Simulation summary

1. amorphous HfO2 with 6.7 OH per nm², reaction [C6H6N]* + GaMe3 → Me* + [C6H6N]GaMe2 (GaMe3 = trimethylgallium) at a full inhibitor layer of aniline (bound by aniline + OH* → C6H6N* + H2O; 4.2 per nm²), 1.19 nm² cell: rev-vdW-DF2//r2SCAN+rVV10 (remark: not checked against measurements; one patch of a glass that a learned potential made) reaction energy before product desorption, relative to the separated reactants 1.20 eV, overall reaction energy, separated reactants to separated products 0.68 eV